Simulation summary

Measurements on unstrained S (Fddd) find a band gap of 2.6 eV (300 K). We ran HSE06+D3(BJ) on S (P21/c) (-1.2% (100) biaxial strain) and found that its calculated band-gap energy is 3.3 eV.
When Mg2FeH6 (Fm-3m) is calculated with LDA (VWN), the calculated band-gap energy is 1.8 eV.
When CoFCl (P21/m) (up-down-up-down spin configuration) is calculated with HSE06 hybrid DFT, the calculated band-gap energy is 4.1 eV.
We ran DFT-LDA on C2H5NO2 (P1) (at p = 4 GPa) and found that its calculated band-gap energy is 4.5 eV.
We ran HSE06 hybrid DFT on Ag4Hg5Al (P4/mmm) and found that its calculated band-gap energy is 0.0 eV.
When Ru3Ni3Ge2Si2 (Cm) (+1% (010) biaxial strain) is calculated with HSE06 hybrid DFT, the calculated band-gap energy is 0.0 eV.
When Mg5SSeTe3 (R3m) (+2.4% strain along the [1-100] axis, no transverse cell relaxation) is calculated with HSE06 hybrid DFT, the calculated band-gap energy is 2.4 eV.
We ran HSE06 hybrid DFT on Ba3HfMn2O9 (P-3m1) (applied [0001]–[11-20] shear of +1.5%) and found that its calculated band-gap energy is 2.7 eV.
We ran M08-HX on SbIn3S4Te2 (Cm) and found that its calculated band-gap energy is 4.5 eV.
When C13H10N4O5 (C2) (at p = 2 GPa) is calculated with HSE06+D3(BJ), the calculated band-gap energy is 2.7 eV.
When Co3Pt5 (Pmm2) is calculated with HSE06 hybrid DFT (remark: doubtful: the cell isn't fully relaxed), the calculated band-gap energy is 0.0 eV.
When MnRh2Ga4 (P4/mmm) is calculated with r2SCAN+SOC, the calculated band-gap energy is 0.0 eV.